bare W(110) surface versus an amorphous Si$_3$N$_4$ surface with 4.3 NH$_2$ per nm² and 4.3 NH per nm², initial uptake of Hf(NO3)4 after the inhibitor aniline (100 Pa; a full layer wherever it stays), gas-phase precursor at a pressure of 10 Pa
functional: transition-state theory on r2SCAN+rVV10 (no better than guessing on published processes)
remark: this method missed its lab check on sticking probabilities; first steps on ideal surfaces, not a film's selectivity; one patch of a glass that a learned potential made; the slab has a lower form; this approach missed its lab check on selectivity; uptake on Si3N4 may be too high; uptake on W(110) is rough
log10(R_W(110)/R_Si$_3$N$_4$) for uptake at 150 °C: 0.0
log10(R_W(110)/R_Si$_3$N$_4$) for uptake at 250 °C: 0.7
log10(R_W(110)/R_Si$_3$N$_4$) for uptake at 350 °C: 1.7